Simulation summary

DFT-r2SCAN gives Li2BeCl4 (space group I-4) a mass density of 1.89 g/cm³, a formation energy with respect to competing phases of 20 meV atom⁻¹ and an atomisation energy per atom of 3.62 eV/atom.

r2SCAN+rVV10 gives MgNi2Bi (space group P-3) a mass density of 8.31 g/cm³, a formation energy with respect to competing phases of 99 meV atom⁻¹, an atomisation energy per atom of 3.60 eV/atom and a N(EF) of 0.56 per eV per atom.

r2SCAN+rVV10 predicts that Th2CoC2 (space group I4/mmm) has a mass density of 10.41 g/cm³, an atomisation energy per atom of 7.00 eV/atom and a N(EF) of 0.381 per eV per atom.

r2SCAN+rVV10 predicts that Sc3MgPtP5 (space group P3m1) has a mass density of 4.63 g/cm³, a formation energy with respect to competing phases of 102 meV atom⁻¹, an atomisation energy per atom of 5.08 eV/atom and a N(EF) of 0.12 per eV per atom.

DFT-r2SCAN gives Zn4CO (space group R3m) a mass density of 5.35 g/cm³, a formation energy with respect to competing phases of 506 meV atom⁻¹, an atomisation energy per atom of 2.76 eV/atom and a N(EF) of 0.18 per eV per atom.

DFT-r2SCAN predicts that WIr3Si4 (space group C2/m) has a mass density of 12.78 g/cm³ and a formation energy with respect to competing phases of 39 meV atom⁻¹.

Measurements on In2Se3 (orthorhombic) find a density of 5.67 g/cm³. Measurements on In2Se3 (phase not stated) find a cohesive energy of 3.05 eV per atom (heats of formation). r2SCAN+rVV10 gives In2Se3 (space group Cm) a mass density of 5.96 g/cm³, a formation energy with respect to competing phases of 7 meV atom⁻¹ and an atomisation energy per atom of 3.35 eV/atom.

r2SCAN+rVV10 gives GaNbMoO7 (space group P-1) a mass density of 5.40 g/cm³, a formation energy with respect to competing phases of 17 meV atom⁻¹ and an atomisation energy per atom of 5.97 eV/atom.

r2SCAN+rVV10 predicts that ZnTi2GeS6 (space group Pmn21) has a mass density of 3.41 g/cm³, a formation energy with respect to competing phases of 54 meV atom⁻¹ and an atomisation energy per atom of 4.52 eV/atom.

r2SCAN+rVV10 gives ZrWO5 (space group P4/nmm) a mass density of 6.00 g/cm³, a formation energy with respect to competing phases of 165 meV atom⁻¹ and an atomisation energy per atom of 6.89 eV/atom.

r2SCAN+U gives Co2VO5 (space group C2/m) a mass density of 4.14 g/cm³ and a formation energy with respect to competing phases of 82 meV atom⁻¹.

DFT-r2SCAN predicts that CoAlB (space group Pmmn) has a mass density of 5.63 g/cm³, a formation energy with respect to competing phases of 85 meV atom⁻¹, an atomisation energy per atom of 5.11 eV/atom and a N(EF) of 0.43 per eV per atom.

DFT-r2SCAN gives TcMn4OsZn2C (space group Pmmm) a mass density of 9.30 g/cm³, a formation energy with respect to competing phases of 93 meV atom⁻¹, an atomisation energy per atom of 4.22 eV/atom and a N(EF) of 0.49 per eV per atom.

r2SCAN+rVV10 predicts that Sc2SbNSe3 (space group P-3m1) has a mass density of 5.09 g/cm³, a formation energy with respect to competing phases of 270 meV atom⁻¹ and an atomisation energy per atom of 4.63 eV/atom.

DFT-r2SCAN predicts that Fe3Si5 (space group I4/mcm) has a mass density of 5.46 g/cm³, a formation energy with respect to competing phases of 492 meV atom⁻¹, an atomisation energy per atom of 4.46 eV/atom and a N(EF) of 0.49 per eV per atom.

DFT-r2SCAN predicts that V2Co3RhGa2 (space group Pn-3m) has a mass density of 8.79 g/cm³, a formation energy with respect to competing phases of 33 meV atom⁻¹, an atomisation energy per atom of 4.69 eV/atom and a N(EF) of 0.31 per eV per atom.

r2SCAN+rVV10 predicts that AgTa2Te4 (space group C2/m) (no spin) has a mass density of 8.93 g/cm³, an atomisation energy per atom of 4.60 eV/atom and a N(EF) of 0.313 per eV per atom.

DFT-r2SCAN gives Cr2Zn (space group P-3m1) a mass density of 6.93 g/cm³, a formation energy with respect to competing phases of 166 meV atom⁻¹, an atomisation energy per atom of 2.71 eV/atom and a N(EF) of 0.66 per eV per atom.

In experiments on NiS (phase not stated), the cohesive energy is 4.13 eV per atom (heats of formation). In experiments on NiS (γ, R3m), the density is 5.34 g/cm³ (powder, 303 K, printed as relative density). r2SCAN+rVV10 predicts that NiS (space group F-43m) has a mass density of 4.87 g/cm³, an atomisation energy per atom of 4.41 eV/atom and a N(EF) of 0.94 per eV per atom.

DFT-r2SCAN predicts that Cu2O3 (space group Fdd2) has a mass density of 5.93 g/cm³, a formation energy with respect to competing phases of 73 meV atom⁻¹ and an atomisation energy per atom of 3.81 eV/atom.

DFT-r2SCAN gives SmFe4B (space group P6/mmm) a mass density of 7.94 g/cm³, a formation energy with respect to competing phases of 37 meV atom⁻¹ and a N(EF) of 0.45 per eV per atom.

r2SCAN+U gives NiIr2O5 (space group Pnma) a mass density of 10.28 g/cm³ and a N(EF) of 0.271 per eV per atom.

DFT-r2SCAN predicts that CuHfF2 (space group P1) has a mass density of 8.97 g/cm³, a formation energy with respect to competing phases of 105 meV atom⁻¹, an atomisation energy per atom of 5.51 eV/atom and a N(EF) of 0.18 per eV per atom.

DFT-r2SCAN predicts that Ba3Y2P4 (space group P21/m) has a mass density of 4.38 g/cm³, a formation energy with respect to competing phases of 81 meV atom⁻¹, an atomisation energy per atom of 4.54 eV/atom and a N(EF) of 0.06 per eV per atom.